formula, symmetry, system, theory, remark, result
monoclinic HfO2, P21/c, "In on Hf's site next to Ta on Hf's site, in its lowest form at each charge", HSE06, the supercell may bias an open shell's anisotropy; not checked against measurements, "change in defect formation energy at -1.5% volumetric strain under hydrostatic deformation, charge state +1, Fermi level at the VBM -6 meV; change in defect formation energy at +1.5% volumetric strain under hydrostatic deformation, charge state +1, Fermi level at the VBM -12 meV; strain-induced shift in formation energy under -2% in-plane biaxial strain on (001), q = +1, E_F = E_VBM -142 meV; strain-induced shift in formation energy under +2% in-plane biaxial strain on (001), q = +1, E_F = E_VBM 42 meV; change in defect formation energy at -1% strain under uniaxial stress along [100], charge state +1, Fermi level at the VBM -20 meV; change in defect formation energy at +1% strain under uniaxial stress along [100], charge state +1, Fermi level at the VBM 14 meV"
4H-SiC, -, "substitutional Mg impurity at the Si site adjacent to a substitutional F impurity at the C site, ground-state structure at each charge state q", HSE06, not checked against measurements, "change in defect formation energy at -1.5% volumetric strain under hydrostatic deformation, charge state +1, Fermi level at the VBM 196 meV; change in defect formation energy at +1.5% volumetric strain under hydrostatic deformation, charge state +1, Fermi level at the VBM -200 meV; strain-induced shift in formation energy under -2% in-plane biaxial strain on (001), q = +1, E_F = E_VBM 494 meV; strain-induced shift in formation energy under +2% in-plane biaxial strain on (001), q = +1, E_F = E_VBM -407 meV; formation energy at -1% strain under [100] uniaxial stress relative to the unstrained crystal, charge state +1, energetically most favourable orientation, Fermi level at the valence band maximum 136 meV; formation energy at +1% strain under [100] uniaxial stress relative to the unstrained crystal, charge state +1, energetically most favourable orientation, Fermi level at the valence band maximum -96 meV"